Simulation summary

Formula; System; Method; Remark; Result
Si-Si scission by HF₂⁻(aq) (Si model cluster: SiH₂(SiH₃)-SiH₃); 1 further explicit water, etchant at 1 mol/L, associative path; PBE0-D3(BJ)/SMD//B3LYP-D4; "this method missed its lab check; with so few waters the separated reactants lie too high, so the etchant seems too reactive"; "Gibbs energy change ΔG for forming the prereaction complex from the separated reactants at 25 °C 35.2 kJ/mol; G_rel of the 1st TS (forming Si–F bond, 25 °C, zero at separated reactants) 70.9 kJ/mol; ΔG(separated reactants → intermediate adduct) at 25 °C 67.0 kJ/mol; ΔG(TS2) vs. separated reactants (Si–Si cleavage, 2 H transfers, 25 °C) 115.1 kJ/mol; ΔGPC relative to isolated reactants (T = 25 °C) -37.2 kJ/mol"
aqueous cleavage of the Al-O bond of Al(OH)2(H2O)-OSi(OH)3 (a cluster model of a silicate of Al) by oxalic acid; 3 further explicit waters, etchant at 1 mol/L, a path on which the metal first binds the new group; r²SCAN-D4/SMD//B3LYP-D4; "this method missed its lab check; includes the metal's uptake of water; the metal may hold too few waters; forms with a further bridge, which can be much lower, were left out"; "Gibbs energy change ΔG for forming the prereaction complex from the separated reactants at 25 °C -46.0 kJ/mol; G_rel of the 1st TS (forming Al–O bond, 25 °C, zero at separated reactants) -10.0 kJ/mol"